Simulation summary

crystal, case, functional, remark, C 1s XPS chemical shift with respect to gaseous hfacH (C bonded to H and 2 C) [eV]
am-SiO2 with a surface OH concentration of 4.1 per nm², "C atom (in a molecule with no bond to the surface; bonded to H and 2 C) of intact adsorbed hexafluoroacetylacetone (enol), coverage = 0.69/nm2", HSE06 ΔSCF on r2SCAN+rVV10 geometries, "not checked against measurements; one small patch, and a learned potential made the glass; the surface is metastable, as it has a lower form", -0.69